Simulation summary

FeB-type TiSi, (001) surface, 5.0 Å slab; AM05; calculated band gap: 0.0 eV; vs measured: bulk TiSi (Pnma): band gap 0 eV (metallic, no gap)
CdZnSb4 (space group F222), (110) surface, 6.9 Å slab; LDA; electron affinity: 4.5 eV
AgPt (space group P4/mmm); PET-MAD-S 1.6 (machine-learned potential) (remark: doubtful: the cell and its end members may not have kept one structure); energy of mixing from Pt and Ag in the Fm-3m structure: 36.01 meV/atom
In6Te2Se3S (space group Cm); PBE+D3(BJ); formation energy: -0.4 eV/atom
bcc Nb, (110) surface, 7.0 Å slab; GGA-PBE; mean distance to the nearest neighbour: 2.812 Å; distance between the film's outermost nuclei: 4.549 Å; shortest distance between two atoms: 2.812 Å
fluorite CdF2 (space group Fm-3m); GGA-PBEsol (remark: doubtful: it includes the strain energy of another functional's geometry); formation energy: -2.1 eV/atom; vs measured: formation enthalpy -697.1 kJ/mol, or -2.408 eV/atom (298 K)
TaWMo2N4 (space group P3m1), neutral Mo on the W site, 32-atom supercell; GGA-PBE; density of states within about 0.4 eV of the Fermi level: 0.321 states/eV per atom
SnSi7 (space group P-43m), Sb on the Sn site, 1-in-4 replacement; GGA-PBE (remark: doubtful); net spin moment of the cell: 0.491 μB; largest spin moment on one atom: 0.006 μB
HfTiN2 (space group P4/mmm), C on the N site (next to 2 Hf and 4 Ti), 1-in-16 replacement; GGA-PBEsol; lattice constant a: 3.096 Å; lattice constant c: 4.375 Å; mean distance from the doped site to its 6 nearest neighbours: 2.161 Å; change in volume per atom: 0.386 %
ZrTiN2 (space group R-3m), (10-10) surface, 5.3 Å film; GGA-PBE; density of states within about 0.2 eV of the Fermi level: 0.533 states/eV per atom
Ta2O5 (space group Cmmm), neutral O vacancy (site 3 of 3), tantalum-rich, 28 atoms/cell; vdW-DF-C09; formation energy: 2.5 eV
2H-SiC (space group P6_3mc), Ga on the Si site, biaxial ε∥ = -0.75% on (0001), doping level 1/18; PBE+D3 (remark: doubtful: it includes the strain energy of another functional's geometry); substitution energy: 2.6 eV
Sb2Se2Te (space group R3m), sheet, 1 layer; PBE+D3(BJ); formation energy: -0.2 eV/atom
bcc Fe (space group Im-3m), (111) surface, 7.4 Å film; GGA-PBE; surface energy: 2.7 J/m2; vs measured: Fe (Im-3m): mean surface energy 2.1 J/m² (generally measured just below the melting point)
Sn2GeSi5 (space group Cm), P on the Si site (site 8 of 10), 1-in-30 replacement; LDA (remark: doubtful); substitution energy: 0.3 eV
Li2ZnCdP2 (space group P-4m2); GGA-PBEsol (remark: doubtful: it includes the strain energy of another functional's geometry); formation energy: -0.5 eV/atom
HfTiO4 (space group P21/m), (010) surface, 5.5 Å film; LDA+U; ionization energy: 7.6 eV
Al3Sb2As (space group P3m1), Ge on the Al site (next to 1 As and 3 Sb), 1-in-12 replacement; GGA-PBE; substitution energy: 1.1 eV
SnSiGe2 (space group P3m1); GGA-PBEsol; lattice constant a: 4.101 Å; lattice constant c: 6.801 Å; density: 4.895 g/cm³; mean distance to the nearest neighbour: 2.469 Å; shortest distance between two atoms other than H: 2.411 Å
InGaSn4P2 (space group P-6m2); GGA-PBE; volume: 25 Å³/atom
α-Ta2C (space group P-3m1), P on the C site, 1-in-9 replacement; GGA-PBEsol; substitution energy: 1.7 eV
NbWS3Se (space group P1), Te substituting for Se (next to 2 Nb and 1 W), 1 in 4; r2SCAN+D3(BJ); density of states within about 0.4 eV of the Fermi level: 0.400 states/eV per atom
hcp Tl, (11-20) surface, 8.6 Å slab; GGA-PBEsol; calculated band gap: 0.0 eV; vs measured: bulk Tl (P63/mmc): band gap 0 eV (a metal, no gap)
Na4AgCl5 (space group C2/m), Te on the Cl site (site 3 of 3), 1-in-15 replacement; r2SCAN+D4; net spin moment of the cell: 1 μB; largest spin moment on one atom: 0.278 μB
In2BrI (space group C2/m); LAK (remark: doubtful: it includes the strain energy of another functional's geometry); formation energy: -0.8 eV/atom
β-Ga2O3, (100) surface, 17.9 Å slab; WC; calculated band gap: 2.1 eV; vs measured: bulk Ga2O3 (β, C2/m): optical gap 4.7 eV (single crystal, (100) face, UV transmission)
CdMgSSe (space group R3m); SevenNet-l3i5+D3(BJ) (machine-learned potential); formation energy: -1.0 eV/atom
Pd2GeSi (space group Pmc2_1); r²SCAN; density of states within about 0.2 eV of the Fermi level: 0.229 states/eV per atom
Ni2B (space group I4/mcm), (100) surface, 5.0 Å slab; GGA-PBE; work function: 4.4 eV
tetragonal SrC2 (space group I4/mmm), (110) surface, 14.6 Å slab; r²SCAN; ionization energy: 4.8 eV
iridarsenite (IrAs2), (010) surface, 12.2 Å slab; MACE-MPA-0+D3(BJ) (machine-learned potential); surface energy: 1.8 J/m2
scheelite-type PbWO4, (001) surface, 11.9 Å slab; PET-MAD-S 1.6 (machine-learned potential); surface energy: 0.3 J/m2